{"compound": "Ca3Cu7ZnAg", "space_group": "R-3m", "method": "PET-OMAD-S (machine-learned potential)", "bulk elastic modulus [GPa]": 78}
{"compound": "Cu2B2SSe3", "space_group": "C2, #5", "system": "Te_S defect, 1 out of 4", "method": "PBEsol", "substitutional energy [eV]": 1.52}
{"compound": "La2Co2GeSi", "space_group": "P4mm", "system": "neutral Ge interstitial, 24-atom cell", "method": "r²SCAN", "electronic density of states near the Fermi level (within about 0.4 eV) [states/eV per atom]": 0.619, "spin polarization around the Fermi energy [%]": 4.38, "net spin magnetic moment per cell [μB]": 3.976, "highest spin moment of any atom [μB]": 1.110}
{"compound": "NiAs-type AuSn", "system": "Si_Au defect, 1 out of 16", "method": "PBEsol", "electronic density of states near the Fermi level (within about 0.4 eV) [states/eV per atom]": 0.359}
{"compound": "Ti2RhPtCu2Al2", "space_group": "P-4m2, #115", "system": "Ga_Pt defect, 1 out of 4", "method": "BEEF-vdW", "remark": "doubtful: it includes the strain energy of another functional's geometry", "substitutional energy [eV]": 1.67}
{"compound": "MgLa4Zn3", "space_group": "Pmmm, #47", "system": "Ca_La defect (next to 6 La, 2 Mg and 6 Zn), 1 out of 16", "method": "vdW-DF3-opt1", "remark": "doubtful: it includes the strain energy of another functional's geometry", "substitutional energy [eV]": 0.07}
{"compound": "Sr2MnS2F2", "space_group": "P-4m2", "system": "In substituting for Mn, 1 in 4", "method": "optB88-vdW", "remark": "doubtful: it includes the strain energy of another functional's geometry", "substitutional energy [eV]": 1.15}
{"compound": "CaZnSbH", "space_group": "R3m", "method": "MACE-MPA-0 (machine-learned potential)", "E_form [eV atom⁻¹]": -0.53}